Simulation summary

r2SCAN gives Cr$_5$Co$_3$P$_4$ (space group Pm) an energy of formation of -0.53 eV/atom.
r2SCAN gives Ca2TaTe4 (space group P1) an energy of formation of -1.24 eV/atom.
HSE06 gives NaAg2F6 (space group C2/c) an energy of formation of -1.47 eV/atom.
r²SCAN+rVV10 predicts that TiSn$_2$O$_4$ (space group P4$_2$/mbc) has an energy of formation of -2.26 eV/atom.
r²SCANh predicts that Ca2Nd2Cu3O8 (space group I4/mmm) has an energy of formation of -2.40 eV/atom.
r2SCAN predicts that Mn$_3$FeGe$_3$ (space group P$\bar{6}$c2) has an energy of formation of -0.06 eV/atom.
r2SCAN predicts that BaMn$_3$S$_4$ (space group P2/c) has an energy of formation of -1.43 eV/atom.
r²SCAN+U gives NiCoGeO$_4$ (space group Imma) an energy of formation of -1.58 eV/atom.
PBEsol predicts that TaNiB (space group Pnma) has an energy of formation of -0.69 eV/atom.
r2SCAN predicts that Ni$_2$Pd$_3$Au (space group P4mm) has an energy of formation of -0.02 eV/atom.
r2SCAN gives AlSbF$_8$ (space group C2/m) an energy of formation of -2.96 eV/atom.
r2SCAN gives Ta$_2$RuAu (space group P4/nmm) an energy of formation of -0.24 eV/atom.
r2SCAN gives ThFe$_2$GeSi (space group I4mm) an energy of formation of -0.48 eV/atom.
r2SCAN gives Ba$_5$(BO$_3$)$_3$Cl (space group C222$_1$) an energy of formation of -3.05 eV/atom.
r²SCAN+U gives NiCr$_2$ZrO$_6$ (space group P2/c) an energy of formation of -2.53 eV/atom.
r2SCAN gives Y$_4$InN$_5$ (space group P3m1) an energy of formation of -1.55 eV/atom.